- jacutingaite (Pt2HgSe3), substitutional Au impurity at the Pt site (6-fold site), 12.5% Au: LDA density of states within about 0.4 eV of the Fermi level 0.216 states/eV per atom
- Ru3Pt (Pmm2): r2SCAN density of states within about 0.4 eV of the Fermi level 1.060 states/eV per atom
- VWN2 (Imm2, #44), neutral W monovacancy, 32-atom cell: r2SCAN density of states within about 0.4 eV of the Fermi level 0.278 states/eV per atom
- silver(II,III) oxide (P21/c, #14): PBE+D3(BJ) (remark: doubtful) density of states within about 0.4 eV of the Fermi level 0.410 states/eV per atom
- TaWMo2N4 (P3m1, #156): PBEsol density of states within about 0.4 eV of the Fermi level 0.348 states/eV per atom
- MgAl3 (P63/mmc, #194): r2SCAN density of states within about 0.4 eV of the Fermi level 0.357 states/eV per atom, highest zone-centre vibration of the computed cell 328.0 cm⁻¹, energy of mixing from Mg and Al in the P63/mmc structure 2.163 meV/atom
- C15 ZrV2 (Fd-3m), neutral Zr-on-V antisite, 24-atom cell: PBEsol density of states within about 0.4 eV of the Fermi level 1.670 states/eV per atom
- hcp Al (P63/mmc), (10-10) surface, 14.8 Å film: WC density of states within about 0.4 eV of the Fermi level 0.440 states/eV per atom
- Sr4HfTiNb2O12 (I4/mmm): r2SCAN density of states within about 0.4 eV of the Fermi level 0.205 states/eV per atom
- SrCa (P4/mmm), neutral Sr vacancy, 32-atom cell: r2SCAN density of states within about 0.4 eV of the Fermi level 1.194 states/eV per atom
- Pt3Ag (Cmmm, #65), under +0.5% of biaxial strain in the (110) plane: BLYP density of states within about 0.4 eV of the Fermi level 0.848 states/eV per atom
- TiV3Al2C2 (P3m1, #156), substitutional Ga impurity at the Al site (next to 6 Al and 6 V), 1 in 8: r2SCAN density of states within about 0.4 eV of the Fermi level 0.489 states/eV per atom
- ordered Sn0.2Ge0.8 (Imm2, #44), substitutional As impurity at the Ge site (site 5 of 5), 6.25% As: PBEsol density of states within about 0.4 eV of the Fermi level 0.154 states/eV per atom
- tetragonal Fe2As (P4/nmm): PBE density of states within about 0.4 eV of the Fermi level 0.979 states/eV per atom, spin polarisation near the Fermi level -53.75 %, largest spin moment on one atom 2.503 μB; vs expt.: ordered moment = 2.05 μB (Cu2Sb type, for Fe, site M(II))
- HfNi4AsP (Cmmm, #65): revTPSS density of states within about 0.4 eV of the Fermi level 0.685 states/eV per atom
- orthorhombic PtSi (Pnma): rev-vdW-DF2 density of states within about 0.4 eV of the Fermi level 0.251 states/eV per atom